{"formula": "a free-standing (011) film of 3 cation layers cut from antipolar orthorhombic (Pbca) ZrO2", "case": "indexed on a 10.1 × 5.3 × 5.1 Å cell, bare", "xc": "HSE06 on r²SCAN+rVV10 geometries", "remark": "not checked against measurements; the film left that phase as it relaxed, and what it became depends on the search; the k-mesh can miss a band edge", "average ionization potential of the two surfaces [eV]": 7.90, "E_vac − E_CBM averaged over both faces [eV]": 2.50, "calculated bandgap energy (counting any surface states) [eV]": 5.41}
{"formula": "m-Hf₀.₅Zr₀.₅O₂ (1̄11) slab in vacuum (P21/c, 5 cation layers)", "case": "Hf/Zr alternating plane by plane, 1×2 in-plane cell, unpassivated", "xc": "r²SCAN+rVV10", "remark": "not checked against measurements; the k-mesh can miss a band edge", "average ionization potential of the two surfaces [eV]": 6.83, "E_vac − E_CBM averaged over both faces [eV]": 2.85, "calculated bandgap energy (counting any surface states) [eV]": 3.98}